Computed values

At the r2SCAN+rVV10 with HSE06 band edges level, N on Se's site in β-GeSe2 (P21/c) (site 4e at 0.43 0.17 0.4, in the growth that favours it most) shows a formation energy in the +3 charge state with the Fermi level at the valence band maximum of 2.76 eV, a formation energy in the +2 charge state with the Fermi level at the valence band maximum of 2.81 eV, a formation energy in the +1 charge state with the Fermi level at the valence band maximum of 2.30 eV, a formation energy in the 0 charge state with the Fermi level at the valence band maximum of 2.78 eV and a formation energy in the -1 charge state with the Fermi level at the valence band maximum of 3.59 eV. According to r2SCAN+rVV10 with HSE06 band edges, S on As's site in Ba2GeAs2 (P21/c) (site 4e at 0.24 0.6 0.66, in the growth that favours it most) (remark: further charges may be stable) has a formation energy in the +1 charge state with the Fermi level at the valence band maximum of 0.78 eV and a formation energy in the -1 charge state with the Fermi level at the valence band maximum of 2.01 eV. At the r2SCAN with HSE06 band edges level, Mg vacancy in Mg2Mo3O8 (P63mc) (site 2b at 1/3 2/3 0, in the growth that favours it most) shows a formation energy in the -1 charge state with the Fermi level at the valence band maximum of 3.74 eV and a formation energy in the -2 charge state with the Fermi level at the valence band maximum of 5.24 eV. According to r2SCAN+rVV10 with HSE06 band edges, V_Se in Ge4Te3Se (R3m, rhombohedral) (in the growth limit that most favours this defect) has a formation energy in the +2 charge state with the Fermi level at the valence band maximum of 1.36 eV, a formation energy in the +1 charge state with the Fermi level at the valence band maximum of 1.42 eV and a formation energy in the 0 charge state with the Fermi level at the valence band maximum of 1.35 eV. At the r2SCAN+rVV10 with HSE06 band edges level, V_In in InCdAgS3 (Cm, monoclinic) (in the growth limit that most favours this defect) (remark: further charges may be stable) shows a formation energy in the +1 charge state with the Fermi level at the valence band maximum of 1.93 eV, a formation energy in the 0 charge state with the Fermi level at the valence band maximum of 2.91 eV, a formation energy in the -1 charge state with the Fermi level at the valence band maximum of 2.98 eV, a formation energy in the -2 charge state with the Fermi level at the valence band maximum of 3.94 eV and a formation energy in the -3 charge state with the Fermi level at the valence band maximum of 5.27 eV. According to r2SCAN with HSE06 band edges, Ta_Zn in TaZnO3F (P-1, triclinic) (in the growth limit that most favours this defect) (remark: further charges may be stable) has a formation energy in the +3 charge state with the Fermi level at the valence band maximum of -9.73 eV, a formation energy in the +2 charge state with the Fermi level at the valence band maximum of -5.49 eV, a formation energy in the +1 charge state with the Fermi level at the valence band maximum of -1.29 eV, a formation energy in the 0 charge state with the Fermi level at the valence band maximum of 3.23 eV and a formation energy in the -1 charge state with the Fermi level at the valence band maximum of 8.23 eV. At the r2SCAN+rVV10 with HSE06 band edges level, Mo_Nb in NbAu3Te4 (P-43m, cubic) (in the growth limit that most favours this defect) shows a formation energy in the +1 charge state with the Fermi level at the valence band maximum of 0.70 eV, a formation energy in the 0 charge state with the Fermi level at the valence band maximum of 1.43 eV, a formation energy in the -1 charge state with the Fermi level at the valence band maximum of 2.54 eV and a formation energy in the -2 charge state with the Fermi level at the valence band maximum of 4.30 eV. At the r2SCAN with HSE06 band edges level, Tl on Pb's site in Pb5O4(SO4) (P21/c) (site 4e at 0.38 0.06 0.62, in the growth that favours it most) shows a formation energy in the +1 charge state with the Fermi level at the valence band maximum of 0.15 eV, a formation energy in the 0 charge state with the Fermi level at the valence band maximum of 0.85 eV and a formation energy in the -1 charge state with the Fermi level at the valence band maximum of 1.90 eV. According to r2SCAN with HSE06 band edges, Mg_Sn in SnMgAg2S4 (P-42m, tetragonal) (in the growth limit that most favours this defect) (remark: further charges may be stable) has a formation energy in the -1 charge state with the Fermi level at the valence band maximum of 2.27 eV and a formation energy in the -2 charge state with the Fermi level at the valence band maximum of 3.32 eV. According to r2SCAN with HSE06 band edges, C_N in Ge2ON2 (Cmc21, orthorhombic) (in equilibrium with the competing phases the host would decompose into) (remark: further charges may be stable) has a formation energy in the 0 charge state with the Fermi level at the valence band maximum of 2.50 eV and a formation energy in the -1 charge state with the Fermi level at the valence band maximum of 5.03 eV. According to r2SCAN+rVV10 with HSE06 band edges, Mg_Cd in CdMgSe2 (P3m1, trigonal) (in the growth limit that most favours this defect) has a formation energy in the +2 charge state with the Fermi level at the valence band maximum of 0.88 eV and a formation energy in the 0 charge state with the Fermi level at the valence band maximum of -0.01 eV. At the r2SCAN with HSE06 band edges level, H_i in TiCa4N4 (P-1, triclinic) (in the growth limit that most favours this defect) (remark: further charges may be stable) shows a formation energy in the +1 charge state with the Fermi level at the valence band maximum of -0.82 eV and a formation energy in the -1 charge state with the Fermi level at the valence band maximum of 1.99 eV. According to r2SCAN with HSE06 band edges, Br_i in La2NBr2F (Ibam, orthorhombic) (in the growth limit that most favours this defect) has a formation energy in the +1 charge state with the Fermi level at the valence band maximum of 3.51 eV and a formation energy in the -1 charge state with the Fermi level at the valence band maximum of 5.96 eV. At the r2SCAN with HSE06 band edges level, V_Sr in Sr3SbBO3 (P63/mmc, hexagonal) (2b (0 0 0.25), allowed μ_i giving the lowest defect E_form) (remark: further charges may be stable) shows a formation energy in the -1 charge state with the Fermi level at the valence band maximum of 3.04 eV and a formation energy in the -2 charge state with the Fermi level at the valence band maximum of 3.85 eV. At the r2SCAN+rVV10 with HSE06 band edges level, In on Cd's site in BeCdSn2As4 (I-4) (in the growth that favours it most) (remark: further charges may be stable) shows a formation energy in the +1 charge state with the Fermi level at the valence band maximum of -0.42 eV and a formation energy in the 0 charge state with the Fermi level at the valence band maximum of 0.41 eV. According to r2SCAN with HSE06 band edges, Ni_In in silver indium tungsten oxide (P2/c, monoclinic) (in the growth limit that most favours this defect) has a formation energy in the -1 charge state with the Fermi level at the valence band maximum of 2.19 eV and a formation energy in the -3 charge state with the Fermi level at the valence band maximum of 9.76 eV.